{"compound": "La2Si2O7", "space_group": "C2/m", "system": "(110) surface, 5.7 Å film", "method": "DFT (PBEsol)", "surface energy γ [J/m^2]": 0.92}
{"compound": "Ni₂V₂O₇ (nickel pyrovanadate)", "space_group": "C2/m", "system": "S incorporated on the O sublattice (2-fold site), 1 in 21", "method": "r2SCAN meta-GGA", "remark": "doubtful: the cells may differ in a second way, such as a distortion that only some of them made, so their differences needn't come from the stated change", "avg. dopant–NN distance (2 neighbors) [Å]": 2.317}
{"compound": "GeSiO₄", "space_group": "P4̄2₁m", "system": "neutral Si antisite on the Ge site, 24-atom cell, from the pure elements", "method": "MS2", "remark": "doubtful: it includes the strain energy of another functional's geometry", "energy of formation [eV]": -2.64}
{"compound": "Al₂NiCoIr₂Zr₂", "space_group": "P4̄m2", "method": "r2SCAN meta-GGA", "density of states within about 0.4 eV of the Fermi energy [states/eV per atom]": 0.454, "spin polarization near the Fermi level [%]": 31.88, "largest local magnetic moment (spin contribution) [μB]": 1.480}
{"compound": "PdAu₃In intermetallic", "space_group": "Cmcm", "system": "(001) facet, 7.9 Å film", "method": "HSE06 hybrid DFT", "density of states within about 0.2 eV of the Fermi energy [states/eV per atom]": 0.280}
{"compound": "Y₂Zn₂Al intermetallic", "system": "(100) surface slab, about 10 Å thick (on the ordered crystal's own axes), with Sc for the outermost Y", "method": "DFT (PBEsol)", "mean nearest-neighbour distance [Å]": 2.692, "thickness d from the bottommost to the topmost atom [Å]": 8.721, "shortest interatomic distance between a substituted site and the remainder of the film [Å]": 2.773}
{"compound": "Ba₂AuCuAs₂ (barium gold copper arsenide)", "space_group": "P6̄m2", "system": "(112̄0) facet, 6.6 Å film", "method": "vdW-DF-C09", "remark": "doubtful: it includes the strain energy of another functional's geometry", "surface energy γ [J/m^2]": 1.01}
{"compound": "ZnHgSe₂ (zinc mercury selenide)", "space_group": "Cm", "method": "r2SCAN meta-GGA", "crystallographic density Dx [g/cc]": 6.780, "mean nearest-neighbour distance [Å]": 2.512, "lattice parameter a [Å]": 15.46, "b lattice parameter [Å]": 4.160, "unit-cell parameter c [Å]": 7.268, "conventional unit cell angle β [deg]": 117.4}
{"compound": "FeLiAs₂O₇", "space_group": "C2", "system": "Si incorporated on the As sublattice, 1 in 6", "method": "DFT (PBEsol)", "remark": "doubtful", "calculated gap between the highest occupied and lowest unoccupied levels [eV]": 0.157}
{"compound": "SnGe₃O₈", "space_group": "C2/m", "system": "vanadium incorporated on the Ge sublattice (site 2 of 2), 1 in 9", "method": "DFT (PBEsol)", "remark": "doubtful", "calculated largest spacing between adjacent energy levels near the Fermi level [eV]": 1.083}
{"compound": "W₃Mo intermetallic", "space_group": "C2/m", "system": "Nb incorporated on the Mo sublattice, 1 in 8", "method": "HSE06 hybrid DFT", "density of states within about 0.4 eV of the Fermi energy [states/eV per atom]": 0.351}
{"compound": "CuAu-I-type NiMn", "method": "PBEsol+DMFT", "maximum long-time d-shell magnetic moment in the paramagnetic phase [μB]": 3.530, "largest instantaneous d-shell magnetic moment [μB]": 3.682}
{"compound": "Hf₃O (hafnium oxide)", "space_group": "P6₃22", "method": "BLYP", "remark": "doubtful: it includes the strain energy of another functional's geometry", "formation energy [eV atom⁻¹]": -1.34}
{"compound": "Sn₂Hf₂S₅Se₃", "space_group": "Pm", "system": "neutral vacancy on the Se sublattice (site 3 of 3), 24-atom cell, from the pure elements", "method": "r2SCAN+D3(BJ)", "energy of formation [eV]": 4.08}
{"compound": "CaV₂O₆ (calcium metavanadate)", "space_group": "C2/c", "system": "(001) facet, 11.1 Å film", "method": "r2SCAN meta-GGA", "CBM depth below vacuum [eV]": 4.09}
{"compound": "Zr₇In intermetallic", "space_group": "Fm3̄m", "system": "neutral vacancy on the In sublattice, 32-atom cell", "method": "DFT (PBEsol)", "density of states within about 0.4 eV of the Fermi energy [states/eV per atom]": 1.406}
{"compound": "SrPt₄Ge₂ (strontium platinum germanide)", "space_group": "P4₂/mnm", "method": "DFT (PBEsol)", "density of states within about 0.4 eV of the Fermi energy [states/eV per atom]": 0.417}
{"compound": "Zn₄BeSe₃Te₂", "space_group": "Imm2", "method": "r2SCAN meta-GGA", "formation energy [eV atom⁻¹]": -0.70}
{"compound": "AlInBP₃ (100)", "space_group": "Pmn2₁", "system": "11.1 Å film", "method": "HISS", "valence band maximum below the vacuum level [eV]": 5.98}
{"compound": "MgLa₂Ni₄Ge₃ (magnesium lanthanum nickel germanide)", "space_group": "P4̄m2", "system": "neutral Ni antisite on the La site, 30-atom cell, from the pure elements", "method": "DFT (PBEsol)", "energy of formation [eV]": 3.94}
{"compound": "2H-tantalum diselenide", "space_group": "P6₃/mmc", "method": "TM", "density of states within about 0.4 eV of the Fermi energy [states/eV per atom]": 0.658}
{"compound": "CdZnLi₄Ge₂S₈", "space_group": "Amm2", "method": "BLYP+D3", "me* [mₑ]": 0.30}
{"compound": "ThCr2Si2-type Co₂RbSe₂ (100)", "system": "7.6 Å film", "method": "HSE06 hybrid DFT", "remark": "doubtful: it includes the strain energy of another functional's geometry", "surface energy γ [J/m^2]": 0.58}
{"compound": "MgCuInTe3", "space_group": "Cm", "system": "(010) surface, 8.9 Å film", "method": "r2SCAN meta-GGA", "CBM depth below vacuum [eV]": 3.66}
{"compound": "CuTa₂O₆ (copper(II) tantalate)", "space_group": "P1̄", "system": "Hf incorporated on the Ta sublattice, 1 in 8", "measured": "undoped CuTa2O6 (phase not stated): band gap 2.4 eV (approximate)", "method": "HISS", "remark": "not the ground state; doubtful", "calculated largest spacing between adjacent energy levels near the Fermi level [eV]": 2.806}
{"compound": "TiTaWAl intermetallic", "system": "(110) surface slab, about 12 Å thick, with Cu for the outermost Al", "method": "HSE06 hybrid DFT", "calculated energy gap [eV]": 0.00}
{"compound": "B-tantalum pentoxide", "space_group": "C2/c", "system": "Se incorporated on the Ta sublattice, 1 in 12", "method": "DFT (PBEsol)", "total spin moment per cell [μB]": 1, "largest local magnetic moment (spin contribution) [μB]": 0.144}
{"compound": "SrZn₂Al₅ intermetallic", "space_group": "Immm", "system": "(010) facet, 14.6 Å film", "method": "r2SCAN meta-GGA", "mean nearest-neighbour distance [Å]": 2.639, "distance between the top and bottom atomic planes of the slab [Å]": 13.55, "shortest interatomic distance [Å]": 2.511}
{"compound": "YSc₂N₃ (yttrium scandium nitride)", "space_group": "P4/nmm", "system": "(100) facet, 6.5 Å film", "method": "r2SCAN meta-GGA", "calculated Eg (direct) [eV]": 1.348}
{"compound": "Fe₇Pt₆Pd intermetallic", "space_group": "P4/mmm", "system": "Ru incorporated on the Fe sublattice (site 1 of 4), 7.14% Ru", "method": "DFT (PBEsol)", "density of states within about 0.4 eV of the Fermi energy [states/eV per atom]": 0.804, "spin polarization near the Fermi level [%]": -27.57, "total spin moment per cell [μB]": 42.21, "largest local magnetic moment (spin contribution) [μB]": 2.989}
{"compound": "Au₄Ag₄Sn intermetallic", "space_group": "I4/mmm", "system": "(110) facet, 18.9 Å film", "method": "HSE06 hybrid DFT", "remark": "doubtful: it includes the strain energy of another functional's geometry", "surface energy γ [J/m^2]": 0.98}
{"compound": "Ta₆RhPt₅ intermetallic", "space_group": "Immm", "system": "neutral Rh antisite on the Ta site (next to 6 Pt, 2 Rh and 4 Ta), 36-atom cell", "method": "DFT (PBEsol)", "density of states within about 0.4 eV of the Fermi energy [states/eV per atom]": 0.604}